TiSi (Pnma), C at a vacancy trap on the Ti sublattice, 2 Si and 3 Ti around C, counting the energy to form the vacancy, diamond as the C source, removed Ti placed in a pure Ti reservoir; r²SCAN+rVV10 on rescaled r²SCAN geometries (remark: not checked against measurements); solution energy without ZPE correction: 4.67 eV
TiAl₃ (I4/mmm), Zr at the Al position, lowest of the nonequivalent sites, elemental-reference or zero-vacancy-energy bounds for the rich limits, equilibrium with other compounds disregarded; r2SCAN meta-GGA (remark: not checked against measurements); defect formation energy of dissolved Zr, Ti-rich chemical potentials, bulk Zr reference: -0.07 eV; defect formation energy of dissolved Zr, Al-rich chemical potentials, bulk Zr reference: 0.51 eV
organosilicate glass (SiCOH) with CH3/Si = 1/3 (Si₃₀C₁₀O₅₅H₃₀ model), one Xe atom, most stable site in a single supercell, center 2.72 Å from the nearest unperturbed host atom, shortest guest–host distance d(Xe–H) = 3.14 Å; PBE0-D3(BJ) on r²SCAN+rVV10 geometries (remark: not checked against measurements; the glass is a bond-switching model); incorporation energy relative to the isolated gas species (negative if bound): -0.31 eV
ZrN (Fm-3m), Al on Zr's site; r2SCAN meta-GGA (remark: not checked against measurements); solution energy of Al relative to bulk Al and bulk Zr: 2.44 eV
Si₄₄N₆₂H₂₆ model of a-SiN:H with 20% hydrogen content, one He atom, most stable site in a single supercell, center 2.25 Å from the nearest unperturbed host atom, shortest guest–host distance d(He–H) = 2.29 Å; PBE0-D3(BJ) on r²SCAN+rVV10 geometries (remark: not checked against measurements; the glass is a bond-switching model); incorporation energy relative to the isolated gas species (negative if bound): 0.01 eV
Mo interstitial in a-NbN, relaxed from the largest voids, site-averaged; r2SCAN meta-GGA (remark: not checked against measurements; a learned potential made the glass; the glass settled further at some sites); formation energy with μ_Mo = E(bulk Mo): 0.88 eV
NiSi (Pnma), Cu at an interstitial site; PBEsol on r²SCAN geometries (remark: not checked against measurements; it pushes an atom of Ni off its site); heat of solution of Cu from bulk copper: 1.73 eV
TiTaN₂ (I4₁/amd), Co at the Ta position, alloy with an ordered atomic arrangement; r2SCAN meta-GGA (remark: not checked against measurements); solution energy of Co relative to bulk Co and bulk Ta: 1.39 eV
Ta₄N₅ (I4/m), Co at the Ta position, chemical-potential range limited by precipitation of the pure elements or by vacancies forming spontaneously, without other compounds as competing phases; RPBE on r²SCAN geometries (remark: not checked against measurements); defect formation energy of dissolved Co, Ta-rich chemical potentials, bulk Co reference: 2.88 eV; defect formation energy of dissolved Co, N-rich chemical potentials, bulk Co reference: 1.11 eV
an extra Pb atom in amorphous SiO2, charge +1, Fermi level at mid-gap, mean over cells' lowest sites; HSE06 on r²SCAN geometries (remark: not checked against measurements; a learned potential made the glass); formation energy with μ_Pb set to the energy of an isolated Pb atom: -1.21 eV
an extra Ga atom in organosilicate glass (SiCOH) with one methyl group to each Si, charge +1, Fermi level at mid-gap, mean over cells' lowest sites; r²SCAN+rVV10 on r²SCAN geometries (remark: not checked against measurements; the glass is a bond-switching model); formation energy with μ_Ga = E(bulk Ga): 1.52 eV; formation energy with μ_Ga set to the energy of an isolated Ga atom: -1.51 eV
W (Im-3m), substitutional Mo impurity; optB86b-vdW on r²SCAN geometries (remark: not checked against measurements); heat of solution of Mo from bulk molybdenum: -0.01 eV
an extra La atom in amorphous AlN, charge +2, Fermi level at mid-gap, mean over cells' lowest sites; PBEsol on r²SCAN geometries (remark: not checked against measurements; a learned potential made the glass; charge or spin leaves the guest in some cells; an electronic state is unsure; the glass settled further in some cells); formation energy with μ_La = E(bulk La): -0.24 eV; formation energy with μ_La set to the energy of an isolated La atom: -4.99 eV
Ru interstitial in a-GeSe₂, charge state +1, EF at midgap, averaged over the lowest-energy site of each cell; r2SCAN meta-GGA (remark: not checked against measurements; a learned potential made the glass; the guest binds to a flaw of the glass in some cells; an electronic state is unsure); formation energy with μ_Ru = E(bulk Ru): 0.03 eV; formation energy with μ_Ru set to the energy of an isolated Ru atom: -6.24 eV
interstitial Sb in organosilicate glass (SiCOH) with a CH3/Si ratio of 2/3, charge state 0, ground-state site in each structural model, averaged over models; r²SCAN+rVV10 on r²SCAN geometries (remark: not checked against measurements; the glass is a bond-switching model); formation energy with μ_Sb = E(bulk Sb): 2.03 eV; formation energy with μ_Sb set to the energy of an isolated Sb atom: -0.76 eV
Cu atom inserted into amorphous SiOCN containing 11% H, charge state 0, ground-state site in each structural model, averaged over models; DD-PBE0 on r²SCAN geometries (remark: not checked against measurements; the glass is a bond-switching model); formation energy with μ_Cu set to the energy of an isolated Cu atom: -1.00 eV
Ga interstitial in a-WN, relaxed from the largest voids, site-averaged; PBEsol on r²SCAN geometries (remark: not checked against measurements; a learned potential made the glass; the glass settled further at some sites); formation energy with μ_Ga = E(bulk Ga): 0.44 eV
CoSi (P213), interstitial F, most stable site, F next to 2 Si and 2 Co, F taken from HF with release of H2; PBEsol on rescaled r²SCAN geometries (remark: not checked against measurements); solution energy without ZPE correction: 5.66 eV; solution energy with zero-point vibrational energy (ZPVE) evaluated at the r2SCAN level: 5.62 eV
In interstitial in a-SiO₂, charge state +2, EF at midgap, averaged over the lowest-energy site of each cell; HSE06 on r²SCAN geometries (remark: not checked against measurements; a learned potential made the glass); formation energy with μ_In set to the energy of an isolated In atom: 1.05 eV
Sb interstitial in a-SiO₂, charge state -1, EF at midgap, averaged over the lowest-energy site of each cell; PBEsol on r²SCAN geometries (remark: not checked against measurements; a learned potential made the glass); formation energy with μ_Sb = E(bulk Sb): 4.49 eV; formation energy with μ_Sb set to the energy of an isolated Sb atom: 1.39 eV
W₂C (P-31m), Cu at an interstitial site; RPBE on r²SCAN geometries (remark: not checked against measurements); heat of solution of Cu from bulk copper: 3.46 eV
amorphous MgSiO₃ network, one H2 molecule, most stable site in a single supercell, center 2.13 Å from the nearest unperturbed host atom, shortest guest–host distance d(H–Mg) = 2.09 Å; PBE0-D3(BJ) on r²SCAN+rVV10 geometries (remark: not checked against measurements; a learned potential made the glass); incorporation energy relative to the isolated gas species (negative if bound): -0.13 eV
a-SiC:H with 42 at.% H (modeled as Si₄₀C₄₄H₆₀), one Xe atom, most stable site in a single supercell, center 2.51 Å from the nearest unperturbed host atom, shortest guest–host distance d(Xe–H) = 2.63 Å; PBE0-D3(BJ) on r²SCAN+rVV10 geometries (remark: not checked against measurements; the glass is a bond-switching model); incorporation energy relative to the isolated gas species (negative if bound): -0.04 eV
Mo₂C (Pbcn), W at the Mo position; RPBE on r²SCAN geometries (remark: not checked against measurements); solution energy of W relative to bulk W and bulk Mo: 0.12 eV